Simulation summary

At the r2SCAN+rVV10 level, one N2 molecule in porous OSG (SiCOH) network of composition Si27C18O45H54 with three Si atoms for every two methyl groups (lowest-energy solute site in one amorphous cell, centred 3.17 Å from the nearest atom of the solute-free host, minimum solute–host separation r(N–H) = 2.91 Å) (remark: not checked against measurements; the glass is a bond-switching model) shows an incorporation energy relative to the isolated gas species (negative if bound) of -0.24 eV and a ZPE correction to E_sol of 0.02 eV.
At the DFT-HSE06 level, N_O in amorphous In-Ga-Zn-O (In:Ga:Zn = 2:3:1) (O site, originally CN = 4 with r(Ga–O) = 1.95, 2.12 Å and r(In–O) = 2.13, 2.30 Å) (remark: a learned potential made the glass; not checked against measurements, and a related check on crystals missed; a single hole may be bound too weakly; one site in one model) shows an effective two-electron correlation energy (U_eff) of -0.45 eV.
According to DFT-HSE06, TaNi3 [Pmmn] (r2SCAN structure, axes a < c < b) has an average Fermi velocity of 5.06 ×10⁵ m/s.
According to r2SCAN+rVV10, RuCp2 adsorbed on fluorinated monoclinic ZrO2(-111), with 18.0 F per nm² (coverage 0.75 per nm², intact) (remark: the surface is metastable, as it has a lower form; a bond of the surface opens) has a q_ads (Bader, net) of 0.38 e and an adsorption-induced vacuum level shift of -2.42 eV.
According to r2SCAN+rVV10, one niobium atom on an unsupported, defect-free monolayer of 1T-HfS2 (remark: this method missed its lab check; may not be converged) has an adsorption energy at the most stable site, relative to the isolated atom (positive = bound) of 4.44 eV, a saddle-point energy for permeation relative to the free atom of -1.34 eV, an energy at the most stable site relative to bulk Nb of 2.32 eV and a transition-state energy for passing through the sheet, relative to bulk Nb of 5.42 eV.
According to harmonic transition-state theory on r2SCAN+rVV10//rev-vdW-DF2, scission of surface-bound CCHCHCHC into surface-bound CHCHC and CHC on Ru(10-11) (remark: the same calculation in rev-vdW-DF2 missed its lab check on barriers) has a log10 of the rate constant of the forward reaction in s⁻¹ at 200 °C of 2.0, a log10 of the rate constant of the forward reaction in s⁻¹ at 300 °C of 3.9, a log10 of the rate constant of the forward reaction in s⁻¹ at 400 °C of 5.3 and a 300 °C reverse rate constant per site at unit coverages, log10(k/s⁻¹) of 2.1.
According to r2SCAN+rVV10, a single Ru adatom on Ta(110) with Bi in a quarter of its top layer (remark: a lower site may have been missed; the adatom is metastable, as it's lower once it enters or rearranges the surface; probably depends on the cell's size; the added element's arrangement is assumed) has an adatom–Ta bond length (shortest) at the most stable site of 2.42 Å, a z_ad − z_top(clean) at the lowest-energy site of 1.03 Å, a Bader charge at the preferred adsorption site of -0.88 e and an absolute value of the Hirshfeld-projected spin moment on the adatom, most stable site of 0.00 Bohr magnetons.
According to r2SCAN+rVV10, Al-doped monoclinic Hf0.5Zr0.5O2 (P21/c) with 6.25% of cation sites doped, charge-compensating O vacancies on 1.56% of O sites and uncompensated O vacancies on a further 1.56% (no applied stress, one SQS realization with cell contents Hf15Zr15Al2O62) has an average transverse effective charge Z*_T of Al of 3.29 e, an average transverse effective charge Z*_T of Hf of 5.18 e, an average transverse effective charge Z*_T of Zr of 5.06 e and an average transverse effective charge Z*_T of O of -2.58 e.
At the RPBE on r2SCAN+rVV10 geometries level, a shorted capacitor of polar (Pca21) Hf0.5Zr0.5O2 (001) between W(110) electrodes (8 cation planes thick, ordered alloy, bcc W strained to fit the film, abrupt single-domain model, polarization counted from cubic fluorite, with Al in place of all the outermost cations and 1/2 O removed for each outermost cation at its top interface, polarized toward the top interface) (remark: not checked against measurements) shows a change in conduction band offset at the top electrode relative to the stoichiometric interface of -0.36 eV.
According to HSE06 on r2SCAN geometries, an O atom (bonded to 3 In; to 4 In without the defect; 2.98 Å from the defect) at interstitial H (charge -1; as H on metal; nearest metals In at 1.8 Å, In at 2.6 Å, In at 2.7 Å, In at 3.0 Å and In at 3.1 Å) in amorphous In-Zn-O with In:Zn = 5:1 (remark: such values missed their lab check; a learned potential made the glass; usually not the lowest form at this charge) has an oxygen-17 quadrupolar coupling C_Q of 3.57 MHz.
At the HSE06 on r2SCAN geometries level, an O atom (bonded to 4 Zn; 3.15 Å from the defect) at an O vacancy (charge +2; the missing O was bonded to 1 Ga and 3 Zn; nearest metals Zn at 1.9 Å, Zn at 2.4 Å, Ga at 2.8 Å, Zn at 3.0 Å and Zn at 3.1 Å) in a-InGaZnO (In:Ga:Zn = 1:3:6) (remark: such values missed their lab check; a learned potential made the glass) shows an oxygen-17 quadrupolar coupling C_Q of 3.43 MHz.
According to rev-vdW-DF2, the elementary step HN(CH3)2* → N(CH3)2* + H* on the Si-terminated (210) surface of TiSi (cell with b < c < a) (remark: not checked against measurements) has a reaction energy relative to isolated adsorbed species, without coadsorbate interactions of 0.31 eV.
According to PBE0-D3(BJ)//ωB97X-D3(BJ), the gas-phase ion-pair formation e⁻ + SnFCl2 → SnFCl⁺ + Cl⁻ + e⁻ (remark: not checked against measurements) has a thermodynamic energy threshold E_thr at 0 K of 8.60 eV.
At the r2SCAN+rVV10 level, EtCOOH adsorbed on amorphous Al2O3 with 7.2 OH per nm² (molecularly adsorbed at 0.90 per nm²) (remark: not checked against measurements; one small patch, and a learned potential made the glass; the surface is metastable, as it has a lower form) shows an adsorbate binding energy E_b (more negative = stronger binding) of -1.48 eV.
At the PBEsol on rescaled r2SCAN geometries level, an unsupported 3.11-nm-thick nanosheet with (111) faces, made of Ir (iridium) [Fm-3m, No. 225] (14-atomic-layer film with current flowing along [1-21] at 300 K) (remark: not checked against measurements) shows a ballistic electrical conductance per unit transverse length of 67.7 G₀/nm, an area-normalized ballistic conductance of 1.69 ×10¹⁵ S/m², a ballistic G/A as a fraction of the bulk value of 0.837 and a (σ/τ)/(σ/τ)_bulk at equal constant τ of 0.730.
According to a collision-limit estimate on CCSD(T)//PBE0-D3(BJ), the gas-phase reaction Cu(acac)(SMe2) → Cu(acac) + Me2S (acac: acetylacetonato) (remark: not checked against measurements) has an upper bound on log10(k∞/s⁻¹) at 200 °C of 3.9, an upper bound on log10(k∞/s⁻¹) at 300 °C of 6.4 and an upper bound on log10(k∞/s⁻¹) at 400 °C of 8.1.
According to harmonic transition-state theory on r2SCAN+rVV10//rev-vdW-DF2, the H-transfer step from adsorbed NH2 to the Rh(111) surface, NH2* → NH* + H* (remark: the same calculation in rev-vdW-DF2 missed its lab check on barriers; the slab's lower magnetic state isn't used) has a log10 of the rate constant of the forward reaction in s⁻¹ at 200 °C of 5.1, a log10 of the rate constant of the forward reaction in s⁻¹ at 300 °C of 6.5, a log10 of the rate constant of the forward reaction in s⁻¹ at 400 °C of 7.6 and a 300 °C reverse rate constant per site at unit coverages, log10(k/s⁻¹) of 2.5.
According to LAK on r2SCAN geometries, a Ga atom (bonded to 4 O at 1.82 to 1.91 Å) (the lower in coupling of 2 such) in a-InGaZnO (In:Ga:Zn = 1:1:2) (pristine structure from quench run 1) (remark: such values missed their lab check; a learned potential made the glass) has a C_Q(⁷¹Ga) of -15.8 MHz.
At the ωB97M-V//r2SCAN+rVV10 level, Sb(OEt)3 adsorbed on α-cristobalite SiO2(101) with 4.9 single silanols per nm² (molecularly adsorbed at 0.61 per nm²) (remark: the same calculation in r2SCAN+rVV10 missed its lab check) shows an adsorbate binding energy E_b (more negative = stronger binding) of -1.31 eV.
At the optB88-vdW on rev-vdW-DF2 geometries level, an ordered monolayer of the thiol C11H22S (R-SH → RS* + ½ H2, R = undec-10-enyl) on (110) face of bare tungsten (3.54 molecules per square nanometre, with 1 in the computational cell) (remark: this kind of calculation missed its lab check; such changes were mostly too negative; noisy by about 0.05 eV) shows a work-function modification Δϕ due to the coating of -1.53 eV.
At the r2SCAN+rVV10 level, P42/nmc-phase Hf0.5Zr0.5O2 whose cation sites are 18.8% Nd and whose O sites are 4.69% vacant, the vacancies compensating the dopant (no applied stress, one SQS realization with cell contents Hf13Zr13Nd6O61) (remark: the tetragonal cell is distorted, and is tetragonal only on average; the cell is held, and may deform if free; nearer to cubic than to tetragonal) shows an average transverse effective charge Z*_T of Nd of 4.13 e, an average transverse effective charge Z*_T of Hf of 5.26 e, an average transverse effective charge Z*_T of Zr of 5.35 e and an average transverse effective charge Z*_T of O of -2.67 e.
At the transition-state theory on r2SCAN+rVV10 (no better than guessing on published processes) level, the initial uptake of (cyclopentadienyl)trimethoxohafnium with no inhibitor on bare Cu(111) versus amorphous HfO2 with 6.7 OH per nm² (precursor at 10 Pa) (remark: this method missed its lab check on sticking probabilities; first steps on ideal surfaces, not a film's selectivity; one patch of a glass that a learned potential made; the limits are for a further step that takes 1 s or no time; this approach missed its lab check on selectivity; uptake on HfO2 may be too high) shows a lower bound on the orders of magnitude by which uptake is faster on Cu(111) than on HfO2 at 150 °C of -1.7, a lower bound on the orders of magnitude by which uptake is faster on Cu(111) than on HfO2 at 250 °C of -5.2, a lower bound on the orders of magnitude by which uptake is faster on Cu(111) than on HfO2 at 350 °C of -6.6, an orders of magnitude by which uptake on Cu(111) is faster than on HfO2 at 150 °C, upper limit of -0.2, an orders of magnitude by which uptake on Cu(111) is faster than on HfO2 at 250 °C, upper limit of -1.4 and an orders of magnitude by which uptake on Cu(111) is faster than on HfO2 at 350 °C, upper limit of -2.4.
According to harmonic transition-state theory on optB88-vdW//rev-vdW-DF2, the reaction Sc(cyclo[C(CH2)CHCHCHCH])(MeCp)2* → Sc(MeCp)2* + cyclo[C(CH2)CHCHCHCH]* on Al/Sc-terminated Al3Sc(111) (remark: the same calculation in rev-vdW-DF2 missed its lab check on barriers; a bond is so stretched that an adsorbate may be little more than its pieces; the path may rise further; the path may not begin at the reactant's pose; only an estimate, as no saddle converged) has a log10 of the rate constant of the forward reaction in s⁻¹ at 200 °C of 8.4, a log10 of the rate constant of the forward reaction in s⁻¹ at 300 °C of 9.2 and a log10 of the rate constant of the forward reaction in s⁻¹ at 400 °C of 9.7.
According to r2SCAN+rVV10, the reaction Mo(NMe2)4 → Mo(NMe2)3* + NMe2* (Mo(NMe2)4 = tetrakis(dimethylamido)molybdenum) at a full inhibitor layer of aniline (bound by aniline → C6H6N* + ½ H2; 2.6 per nm²), less one molecule per cell, on bare Mo(110) (1.54 nm² cell) (remark: an unconfirmed saddle) has a shorter reacting Mo-N distance at the transition state of 2.16 Å, a TS Mo···N distance, longer reacting contact of 2.82 Å and a Mo–Mo distance at the reaction center in the transition-state structure of 2.94 Å.
According to DFT-r2SCAN, a Zn atom (bonded to 4 O; 3.74 Å from the defect) at an O vacancy holding one H (charge +1; as H on metal; the missing O was bonded to 1 Ga and 2 Zn; nearest metals Zn at 1.9 Å, Zn at 2.1 Å, Ga at 2.1 Å, Zn at 2.8 Å and In at 3.3 Å) in InGaZnO4 with an amorphous structure (remark: such values missed their lab check; a learned potential made the glass; includes a lasting rearrangement of the glass) has a nuclear quadrupole coupling constant C_Q of ⁶⁷Zn of -19.9 MHz and an asymmetry parameter η of the electric field gradient tensor of 0.19.
At the r2SCAN+rVV10 level, the reaction Mo(PhEt)2 → C16H19Mo* + H* (by C-H scission, on the surface's metal atoms; Mo(PhEt)2 = bis(ethylbenzene)molybdenum) at a full inhibitor layer of butanethiol (bound by BuSH → C4H9S* + ½ H2; 5.6 per nm²), less one molecule per cell, on pristine TiN(100) (1.78 nm² surface unit cell) (remark: not checked against measurements; a structure isn't fully relaxed; from a constrained structure, not a true saddle; the reference layer relaxed to a lower form) shows a transition-state level, with the zero of energy at the separated reactants of 2.84 eV and a change in transition-state energy due to the inhibitor (inhibited − uninhibited, most favorable site on each) of 2.90 eV.
According to DFT-r2SCAN, a Zn atom (bonded to 4 O; 3.07 Å from the defect) at interstitial H (charge -1; as a hydroxyl; nearest metals Ga at 2.5 Å, Ga at 2.6 Å, In at 2.8 Å, Ga at 3.1 Å and Ga at 3.1 Å) in a-InGaZnO (In:Ga:Zn = 2:1:1) (remark: not checked against measurements; a learned potential made the glass; it may ionize in a larger cell; metals trap two of the electrons, and in HSE06 such forms are almost never as stable as charge +1; includes a lasting rearrangement of the glass; without the cell's charged background, about 0.2 eV higher per unit of positive charge; with the core hole its sign may differ) has an initial-state Zn 1s core-level shift (CLS) from the mean Zn binding energy in the defect-free film of -0.11 eV and an initial-state contribution to the Zn 1s binding energy shift, referenced to the same atom with no defect present of 0.02 eV.
According to DFT-PBEsol, a P dopant on a Ge site (PGe) in argutite (germania) (net charge +1 e) has a minimum principal value of the onsite force-constant tensor Φ_ii of the phosphorus atom of 19.6 eV/Å², a P self-force constant in the principal direction of intermediate stiffness of 29.2 eV/Å² and a maximum principal value of the onsite force-constant tensor Φ_ii of the phosphorus atom of 37.1 eV/Å².
At the scalar-relativistic ωB97M-V level, an isolated pair of neutral Ar and Te atoms (lowest electronic state found, classical scattering by the repulsive part of the potential, by centre-of-mass energy) (remark: not checked against measurements) shows a transport cross-section σ_tr at E = 100 eV of 4.79 Å², a transport cross-section σ_tr at E = 300 eV of 2.83 Å², a transport cross-section σ_tr at E = 1000 eV of 1.42 Å² and a transport cross-section σ_tr at E = 3000 eV of 0.688 Å².
At the rev-vdW-DF2 level, the elementary step SiCl2CH3* + * → SiClCH3* + Cl* on Mo3Si(110) with Si termination (remark: not checked against measurements) shows a reaction energy relative to isolated adsorbed species, without coadsorbate interactions of 0.02 eV.
According to HSE06 (relaxed in HSE06), H interstitial in amorphous Ga-Zn-O (Ga:Zn = 1:5) (150-atom cell, configuration 2) (remark: a learned potential made the glass; not checked against measurements; the RPA puts such levels lower in energy) has a (+1/-1) transition level below the conduction band minimum (most stable site for each charge state, hydride only for charge -1) of -0.34 eV and a depth of the thermodynamic transition level ε(+1/-1) below the CBM, using the most stable site for each charge of -0.34 eV.
At the RPBE on rescaled r2SCAN geometries level, the Ta-B pair (Ta on Cu's site and interstitial B) in Cu [Fm-3m] (108-site supercell, 2.44 Å apart, sharing 3 host neighbours, B beside 6 Cu) (remark: not checked against measurements; the lone B has another site of nearly the same energy) shows a pair binding energy (positive when binding is favorable) of 0.400 eV.